crystal	symmetry	case	theory	remark	result
alpha-quartz silicon(IV) oxide	No. 154	complex formed by an interstitial H atom and an As-on-Si substitution, charge 0, C1 symmetry, local vibrational mode: the 4th highest of 4, in a phonon gap	r2SCAN meta-GGA	may lie within the host's longitudinal optical band	share of the mode's kinetic energy (on the defect's H) 0.27; share of the mode's kinetic energy (on a nearby O, the higher in share of 2 such) 0.17; share of the mode's kinetic energy (on a nearby Si, the higher in share of 2 such) 0.12; share of the mode's kinetic energy (on an O 0.97 Å from the defect's H) 0.11; share of the mode's kinetic energy (on a nearby O, the lower in share of 2 such) 0.10; share of the mode's kinetic energy (on a nearby Si, the lower in share of 2 such) 0.06
[Ir(OH)5(H2O)]⁻(aq)	-	geometry: octahedral, multiplicity: 2	ωB97M-V/SMD//B3LYP-D4 with no outer waters	-	HOMO energy -8.639 eV; LUMO energy (may be a diffuse state) -0.444 eV; continuum solvation energy -371.5 kJ/mol; dipole moment (about the center of mass) 3.96 D
gas-phase dissociation AlMe2(OSiMe3)⁻ → AlMe2⁻ + OSiMe3	-	-	ωB97M-V//ωB97X-D3(BJ)	not checked against measurements; the ion is at best metastable	dissociation energy at 0 K 4.90 eV
monoclinic hafnium zirconate (HfZrO4)	No. 7	Cu-on-Hf substitution, polar orthorhombic phase, Hf and Zr in alternate (001) planes, charge -1, spin 1, about C1 symmetry, nucleus: O with 1 Cu at 2.07 Å, 2 Zr at 2.14 to 2.28 Å and 1 Hf at 2.25 Å, 2.07 Å from the atom with the most spin	HSE06 hybrid DFT	-	principal ¹⁷O hyperfine value (smallest in size) -12.2 MHz; principal ¹⁷O hyperfine value (middle in size) -12.5 MHz; principal ¹⁷O hyperfine value (largest in size) -44.3 MHz; core-polarization part of the isotropic ¹⁷O hyperfine coupling 8.66 MHz
the aqueous oxidation of the Si-Sb bond of SiH2(OH)-SbH2 (a cluster model of antimony-doped silicon) by H2O2	-	3 further explicit waters, etchant at 1 mol/L, multistep oxidation	ωB97M-V/SMD//B3LYP-D4	this method missed its lab check	gas-phase electronic part of the Gibbs energy barrier at 25 °C 2.8 kJ/mol; continuum solvation part of the Gibbs energy barrier at 25 °C 32.4 kJ/mol; zero-point part of the Gibbs energy barrier at 25 °C -1.2 kJ/mol; thermal enthalpy part of the Gibbs energy barrier at 25 °C -1.7 kJ/mol; entropic (-TΔS) part of the Gibbs energy barrier at 25 °C 53.3 kJ/mol
amorphous HfO2 on an amorphous Al2O3 substrate	-	O atom (bonded to 4 Hf at 2.06 to 2.37 Å; 4.2 Å into the amorphous HfO2 from the interface) in a stack	r2SCAN ΔSCF on HSE06 geometries	atoms' shifts narrowly missed their lab check; one small model of the interface	core-level O 1s binding-energy shift (relative to the mean line inside the amorphous HfO2) 0.44 eV
wurtzite GaN	P63mc	S on N's site next to interstitial H, charge 0, Cs symmetry, local vibrational mode: the 2nd highest of 3	r2SCAN meta-GGA	-	share of the mode's kinetic energy (on the defect's H) 0.95; angle of the motion from the c axis (for the defect's H) 89 degrees
transition state in the aqueous oxidation of the Ge-Ge bond of GeH(SiH3)2-GeH3 (a cluster model of SiGe) by H2O2	-	3 further explicit waters, etchant at 1 mol/L, one-step oxidation; at this point: 2 Ge-O bonds form, Ge-Ge breaks, O-O breaks and 4 H transfers	B3LYP-D4/C-PCM	-	Ge-Ge distance (bond to the leaving group) 2.633 Å; magnitude of the imaginary frequency 554 cm-1; Ge-O distance (forming bond) 2.517 Å; angle between the forming bond and the bond to the leaving group 52 degrees
Si dangling bond backed by two Si and one O near the SiO2/Si0.75Ge0.25(001) interface, with the Si0.75Ge0.25 strained to Si	-	0.7 Å into the Si0.75Ge0.25 from interface 2, total charge 0, reaction: Si-H + HF → Si-F + H2	HISS	one path at one site in one model; an end point may not be fully relaxed; the products have a lower arrangement; not checked against measurements	energy of the final state relative to the neutral passivated site alone and HF in the gas -0.02 eV
SiH(NMe2)3 adsorbed on Ge(100)-(2×1), with one Cl on each dimer atom	-	non-dissociative adsorption, θ = 0.78 nm⁻²	rev-vdW-DF2//r2SCAN+rVV10	not checked against measurements; the gap nearly closes, so it's sensitive to the cell and method	adsorption energy (negative if bound) -0.49 eV
clean C54-TiSi2(001) relative to a-SiO2 with a surface coverage of 4.1 OH nm⁻²	-	initial uptake of HfI4 with no inhibitor, at 10 Pa precursor	transition-state theory on rev-vdW-DF2//r2SCAN+rVV10 (no better than guessing on published processes)	this method missed its lab check on sticking probabilities; first steps on ideal surfaces, not a film's selectivity; one patch of a glass that a learned potential made; the reference surface relaxed to a lower form; the slab has a lower form; this approach missed its lab check on selectivity; uptake on TiSi2(001) may be too high	log10 of the uptake rate on TiSi2(001) over that on SiO2 (150 °C) 0.0; log10 of the uptake rate on TiSi2(001) over that on SiO2 (250 °C) 0.0; log10 of the uptake rate on TiSi2(001) over that on SiO2 (350 °C) 0.2
bare, unpassivated (110) NiAl	-	C atom (bonded to 3 H and Al; one of 2 alike) of intact adsorbed AlMe2(OiPr), at a coverage of 1.08/nm²	r2SCAN+rVV10	-	shortest bond length C-H 1.09 Å; longest bond length C-H 1.10 Å; bond length C-Al 1.97 Å; height above the adsorbate-free surface's top heavy atom 3.3 Å
amorphous InGaZnO4	-	O atom (of a hydroxyl; neighbours Zn at 1.93 Å (which has 4 O), In at 2.25 Å (5 O), In at 2.33 Å (4 O); H at 0.973 Å; 0.97 Å from the defect) at interstitial H (charge -1; as a hydroxyl; nearest metals Zn at 2.4 Å, Ga at 2.6 Å, In at 2.6 Å, In at 2.9 Å and Zn at 3.2 Å)	r2SCAN ΔSCF	a learned potential made the glass; it may ionize in a larger cell; metals trap two of the electrons, and in HSE06 such forms are almost never as stable as charge +1; includes a lasting rearrangement of the glass; without the cell's charged background, about 0.2 eV higher per unit of positive charge	core-level O 1s binding-energy shift (relative to its element's mean in the defect-free film) 1.18 eV
gas-phase reaction AlMe2(OMe) → AlMe2 + OMe	-	-	a collision-limit estimate on ωB97M(2)//PBE0-D3(BJ)	not checked against measurements	log10 of an upper bound on the high-pressure rate constant in s⁻¹ (200 °C) -35.9; log10 of an upper bound on the high-pressure rate constant in s⁻¹ (300 °C) -26.5; log10 of an upper bound on the high-pressure rate constant in s⁻¹ (400 °C) -19.8
CH3CHCHC adsorbed on Al-terminated γ-TiAl(110)	-	-	RPBE//rev-vdW-DF2	the same calculation in rev-vdW-DF2 missed its lab check	formation energy (against CH4(g) and H2(g)) 4.63 eV
the reaction MoCp(CO)2(NO)* → Mo(CO)2(NO)* + (Cp)* on Mo(111)	-	-	harmonic transition-state theory on rev-vdW-DF2	this method missed its lab check on barriers; it probably has a faster way to split	log10 of the forward rate constant in s⁻¹ (200 °C) 6.4; log10 of the forward rate constant in s⁻¹ (300 °C) 7.7; log10 of the forward rate constant in s⁻¹ (400 °C) 8.6; log10 of the backward rate constant in s⁻¹ (300 °C, per site at unit coverages) 5.0; log10 of the reaction probability per collision from the gas (300 °C) 0.0
the gas-phase dissociative electron attachment e⁻ + AlMe3(NHMe2) → AlMe3⁻ + HNMe2	-	-	ωB97M-V//ωB97X-D3(BJ)	not checked against measurements	thermochemical threshold energy at 0 K 1.36 eV
a-SiC:H with 42 at.% H (modeled as Si40C44H60)	-	reaction Si-H + H2 → Si-H + H2 of one molecule with one Si-H bond, for one representative 1.48 Å bond, attacked Si with Si–H 1.48 Å and Si–C 1.84, 1.88 and 1.95 Å, leaving H bonded to 1 Si	r2SCAN+rVV10	the glass is a bond-switching model; other bonds change too	zero-point correction to the transition-state energy (relative to the free gas and the empty glass) 0.11 eV
Hf on Zr's site in free-standing monolayer 1T-ZrS2	-	-	rev-vdW-DF2	-	most stable charge with Fermi level in mid gap 0.00 e
a single Co adatom on monolayer 1T-SnS2	-	-	transition-state theory on rev-vdW-DF2 with r2SCAN+rVV10's prefactor	the same calculation in r2SCAN+rVV10 missed its lab check on barriers	rate per path of hopping in the easiest direction (25 °C) 6.9e-12 s⁻¹; rate per path of hopping in the easiest direction (100 °C) 5.1e-07 s⁻¹; rate per path of hopping in the easiest direction (250 °C) 0.18 s⁻¹; rate per path of hopping in the easiest direction (400 °C) 220 s⁻¹
HfO2:(Sc,Nb) in the polar Pca2₁ phase, on 6.25% and 6.25% of cation sites respectively	-	zero stress, single Hf28Sc2Nb2O64 SQS cell, homogeneous polarization switching with polar and spacer layers interchanged	r2SCAN meta-GGA	not checked against measurements	energy of the reversed state relative to the start, with the dopants left in place 1.3 meV per formula unit; spontaneous polarization (half the charge switched along c) 52.4 μC/cm²
amorphous HfO2 with 6.7 OH/nm²	-	reaction O-H* + HfCp2Cl2 → O-Hf(C5H5)2Cl* + HCl (HfCp2Cl2 = dichlorobis(cyclopentadienyl)hafnium), 1.19 nm² surface unit cell, gas-phase pressure of 10 Pa	transition-state theory on r2SCAN+rVV10	this method missed its lab check on sticking probabilities; one patch of a glass that a learned potential made	Arrhenius activation energy of the reaction from the adsorbed state (250 °C) 0.69 eV; log10 of the prefactor of the reaction from the adsorbed state in s⁻¹ (250 °C) 13.4; log10 of the rate constant of the reaction from the adsorbed state in s⁻¹ (250 °C) 6.7; log10 of the reverse rate constant in s⁻¹ (250 °C) 11.2; log10 of the reaction probability per collision (250 °C) -0.1
cubic columbium (Nb)	No. 229	migration of the H interstitial, ignoring quantum-mechanical tunneling	r2SCAN + harmonic transition-state theory	this method missed its lab check on activation energies; rough, as the barrier is comparable to kT	ratio of deuterium's diffusivity to hydrogen's (100 °C) 0.65; ratio of deuterium's diffusivity to hydrogen's (400 °C) 0.70; ratio of deuterium's diffusivity to hydrogen's (800 °C) 0.71
a-Ga-Zn-O (cation ratio Ga:Zn = 1:2)	-	Zn atom (bonded to 4 O; 3.04 Å from the defect) at an O vacancy holding one H (charge +1; as H on metal; the missing O was bonded to 1 Ga and 3 Zn; nearest metals Ga at 1.8 Å, Zn at 1.9 Å, Zn at 2.4 Å, Zn at 3.0 Å and Zn at 3.2 Å)	r2SCAN meta-GGA	such values missed their lab check; a learned potential made the glass	quadrupole coupling C_Q of ⁶⁷Zn -26.7 MHz; field-gradient asymmetry η 0.67